Compound & Space group & System & Functional & Remark & Core-level Se 3d binding-energy shift (relative to Se on O's site at charge 0) [eV] \\
\hline
monoclinic IGZO & P2/m, no. 10 & substitutional Se impurity at the O site, Ga and Zn ordered in rows, charge +2, on the O site with 2 Ga at 1.90 Å and 2 Zn at 1.99 to 2.34 Å, atom: Se with 1 O at 1.84 Å, 1 Zn at 2.32 Å and 2 Ga at 2.41 to 2.42 Å, part of the defect & HSE06 ΔSCF on r2SCAN geometries & such values missed their lab check, which had only other elements & 2.99 \\